Computed values

formula  case  theory  remark  harmonic wavenumber [cm-1]  anharmonic wavenumber (Morse estimate) [cm-1]  harmonic wavenumber with D in place of H [cm-1]
a-SiO2 surface at a coverage of 4.1 OH/nm²  band of the O-H stretch of OH bonded to Si (one mode per cell) at the reacting site after the step O-H* + SiH3(NiPr2) → O-SiH3* + HNiPr2, 1.5 nm² surface cell  r²SCAN+rVV10  such values missed their lab check in r2SCAN+rVV10; one small patch, and a learned potential made the glass; the product may have lower forms  3753  3553  2734